First-principles data

orthorhombic Si1 Ti1 [Pnma, #62], Zn impurity, chemical-potential range limited by precipitation of the pure elements or by vacancies forming spontaneously, without other compounds as competing phases by PBEsol on r²SCAN geometries (remark: the same calculation in r2SCAN missed its lab check) => Ti-rich equilibrium activation enthalpy of diffusion via V_Si, with its most stable site as the zero of energy 4.25 eV, equilibrium activation energy Q for diffusion via Si vacancies in the Si-rich limit, measured from its lowest-energy site 5.96 eV
orthorhombic Ir1 Si1 [Pnma, #62], K impurity, chemical-potential range limited by precipitation of the pure elements or by vacancies forming spontaneously, without other compounds as competing phases by PBEsol on r²SCAN geometries (remark: the same calculation in r2SCAN missed its lab check; may not be converged with the cell's size; this route is in doubt) => Ir-rich equilibrium activation enthalpy of diffusion via V_Si, with its most stable site as the zero of energy 2.56 eV, equilibrium activation energy Q for diffusion via Si vacancies in the Si-rich limit, measured from its lowest-energy site 6.25 eV
orthorhombic Rh1 Si1 [Pnma, #62], In impurity, chemical-potential range limited by precipitation of the pure elements or by vacancies forming spontaneously, without other compounds as competing phases by optB86b-vdW on r²SCAN geometries (remark: the same calculation in r2SCAN missed its lab check) => Rh-rich equilibrium activation enthalpy of diffusion via V_Si, with its most stable site as the zero of energy 2.41 eV, equilibrium activation energy Q for diffusion via Si vacancies in the Si-rich limit, measured from its lowest-energy site 4.50 eV